Computed values

PBE predicts that Al3BN4 [P-43m] has an electron effective mass of 0.47 m₀. PBE+D3 predicts that MgZnTe2 [P3m1] (+2.4% biaxial strain in the (0001) plane, other dimensions held) has an electron effective mass of 0.12 m₀. PBEsol gives LuScTaNbO8 [P2] an electron effective mass of 2.62 m₀. PBE predicts that ordered Mg0.2Zn0.8O [R3m] (+1.5% biaxial strain in the (0001) plane) has an electron effective mass of 0.17 m₀. PBE gives HfGeSi2O8 [P2] (on the lattice of HfSnSi2O8) an electron effective mass of 0.46 m₀. PW91 predicts that PbSnO3 [Pm-3m] (on the lattice of PbTiO3) has an electron effective mass of 0.31 m₀. GLLB-SC predicts that Sr2ZrTiO6 [Pmm2] (at 2 GPa) has an electron effective mass of 1.62 m₀. PBEsol predicts that β-FeP4 (-4.5% biaxial strain in the (001) plane) has an electron effective mass of 0.58 m₀.